Computed values

Formula	Space group	Method	Remark	Energy of mixing from HfPt and VPt in the P4/nmm structure [meV/atom]
HfVPt2	Imma, orthorhombic	PET-OMAD-S (machine-learned potential)	doubtful: the cell and its end members may not have kept one structure	61.41
HfV3Pt4	I4mm, tetragonal	PET-OMAD-S (machine-learned potential)	doubtful: the cell and its end members may not have kept one structure	36.37